{"compound": "bridgmanite (MgSiO3)", "space_group": "Pnma", "system": "(001) surface, 7.1 Å film", "method": "HSE06@PBE", "ionization potential (IP) [eV]": 8.02}
{"compound": "ordered PdPtBr₃.₅Cl₀.₅", "system": "two-dimensional crystal", "method": "DFT (LDA)", "remark": "doubtful: it includes the strain energy of another functional's geometry", "heat of formation [eV per atom]": -0.47}
{"compound": "scandium indium aluminum oxide (ScInAl₂O₆)", "space_group": "P3̄m1", "system": "(101̄0) surface, 11.2 Å thick", "method": "DFT-PBEsol", "ionization potential (IP) [eV]": 5.77}
{"compound": "ordered Mg₀.₅Zn₀.₅GeO₃", "space_group": "R3", "system": "Mg-site Cd (Cd_Mg), 1/4 substitution", "method": "HSE06@PBE", "calculated maximum bandgap in the neighbourhood of the Fermi energy [eV]": 4.056, "calculated occupied-unoccupied gap [eV]": 4.056}
{"compound": "ordered Ba₀.₅Sr₀.₅Zr₀.₅Ti₀.₅O₃", "space_group": "I4̄", "method": "DFT-PBE", "calculated bandgap [eV]": 2.57}
{"compound": "TaWS₃Te", "space_group": "P3m1", "system": "W-site Al (Al_W), 1/4 substitution", "method": "rev-vdW-DF2", "lattice parameter along the a axis [Å]": 3.363, "c [Å]": 12.65, "doped-site bond distance d_avg, averaged over the 6 nearest neighbours [Å]": 2.630, "relative variation of the volume per atom [%]": 2.126}
{"compound": "tetragonal ferrous telluride", "system": "two-dimensional crystal, layer count 2", "method": "rev-vdW-DF2", "mean density of states in a window of roughly ±0.2 eV centred on EF [states/eV per atom]": 0.641, "degree of spin polarisation around EF [%]": 7.22, "highest spin magnetic moment among all atomic sites [μ_B]": 1.969}
{"compound": "rutile (titanium(IV) oxide)", "system": "(100) surface, 4.6 Å thick", "method": "rSCAN", "remark": "doubtful: it includes the strain energy of another functional's geometry", "surface energy γ [J/m²]": 0.87, "measured": "TiO2 (rutile, P42/mnm): mean surface energy = 2.2 J/m² (calorimetry)"}